formula, case, functional, remark, result
unsupported (10-10) nanosheet of 7 cation layers taken from the wurtzite polymorph of AlN (P6_3mc), bare, one-shot HSE06 on r2SCAN+rVV10 orbitals and geometries, not checked against measurements; the k-mesh can miss a band edge, Eea relative to the bulk conduction-band edge (mean of both sides) 1.22 eV
free-standing (001) slab of monoclinic (P21/c) HfO₂ with 6 cation layers, with 2 × (O replaced by 2 F) on each face per 26 Å² cell, HSE06 on r2SCAN+rVV10 geometries, not checked against measurements; the k-mesh can miss a band edge, Eea relative to the bulk conduction-band edge (mean of both sides) 4.69 eV
isolated slab with 5 metal-atom layers built from bulk Fm-3m ZrO₂ in the (110) orientation, "bare, held to its symmetry", HSE06 on r2SCAN+rVV10 geometries, not checked against measurements; keeps its phase only while its symmetry is held; the k-mesh can miss a band edge, Eea relative to the bulk conduction-band edge (mean of both sides) 1.28 eV
"substrate-free TiO₂ film (tetragonal rutile, P42/mnm) with (101) orientation and 6 layers of cations", "in-plane lattice relaxed, with areas as cut, bare", HSE06 on r2SCAN+rVV10 geometries, not checked against measurements; the k-mesh can miss a band edge, Eea relative to the bulk conduction-band edge (mean of both sides) 4.22 eV
a free-standing (001) film of 6 cation layers cut from polar orthorhombic (Pca21) Hf0.5Zr0.5O2, "polar axis c, Hf and Zr in alternate planes, with 1 × (NH2⁻ added on the positive face and H⁺ added on the negative face) per 26 Å² cell", r2SCAN+rVV10, not checked against measurements; sensitive to the arrangement of H; the k-mesh can miss a band edge, electron affinity of the P+ face measured from the bulk EC 0.95 eV; electron affinity of the P− face measured from the bulk EC 2.17 eV
unsupported (0001) nanosheet of 10 cation layers taken from the wurtzite polymorph of GaN (P6_3mc), "2×2 cell, with 3 × (OH⁻ added on the positive face and H⁺ added on the negative face) per 35 Å² cell", r2SCAN+rVV10, not checked against measurements; sensitive to the arrangement of H; the k-mesh can miss a band edge, electron affinity of the P+ face measured from the bulk EC 4.88 eV; electron affinity of the P− face measured from the bulk EC 1.81 eV
(100) slab in vacuum with 6 cation layers cleaved from bulk θ-Al₂O₃ (space group C2/m), "indexed on a 11.8 × 2.9 × 5.6 Å cell, 2×1 cell, with 1 × (O replaced by 2 F) on each face per 33 Å² cell", r2SCAN+rVV10, not checked against measurements; the k-mesh can miss a band edge, Eea relative to the bulk conduction-band edge (mean of both sides) 3.84 eV
"substrate-free SnO₂ film (tetragonal rutile, P42/mnm) with (101) orientation and 6 layers of cations", with 1 × (O replaced by NH) on each face per 27 Å² cell, r2SCAN+rVV10, not checked against measurements; sensitive to the arrangement of H; the k-mesh can miss a band edge, Eea relative to the bulk conduction-band edge (mean of both sides) 5.03 eV